Simulation summary

compound & system & functional & remark & result \\
\hline
amorphous gallium zinc oxide with an atomic Ga:Zn ratio of 1:1 & O atom (bonded to 1 Ga and 2 Zn; 3.97 Å from the defect) at interstitial H (charge +1; as a hydroxyl; nearest metals Zn at 2.4 Å, Zn at 2.5 Å, Zn at 2.5 Å, Ga at 3.0 Å and Zn at 3.0 Å) & HSE06 on r²SCAN geometries & such values missed their lab check; a learned potential made the glass & ¹⁷O quadrupole coupling C_Q (eQV_zz/h) 4.85 MHz \\
amorphous indium zinc oxide with an atomic In:Zn ratio of 1:2 & O atom (bonded to 2 In and 2 Zn; 3.13 Å from the defect) at an O vacancy with one H 2.9 Å away (charge -1; as H on metal; the missing O was bonded to 4 Zn; the metals nearest to the vacant site are Zn at 1.5 Å, Zn at 1.6 Å, Zn at 1.8 Å, Zn at 2.3 Å and Zn at 3.2 Å) & r²SCAN & such values missed their lab check; a learned potential made the glass; it may ionize in a larger cell; metals trap two of the electrons, and in HSE06 such forms are almost never as stable as charge +1 & ¹⁷O quadrupole coupling C_Q (eQV_zz/h) -1.48 MHz; EFG tensor asymmetry 0.44 \\